DFT results

Formula & Case & Method & Remark & C_Q (e²qQ/h) of ⁷¹Ga [MHz] \\
\hline
low-density amorphous structure of InGaZnO4 at 5.24 grams per cubic centimetre & Ga atom (bonded to 4 O; 3.91 Å from the defect) at interstitial H (charge -1; as H on metal; nearest metals Zn at 1.6 Å, Zn at 1.8 Å, Zn at 3.3 Å, Ga at 3.4 Å and Ga at 3.7 Å) & HSE06 on r2SCAN geometries & such values missed their lab check; a learned potential made the glass; usually not the lowest form at this charge & 21.2 \\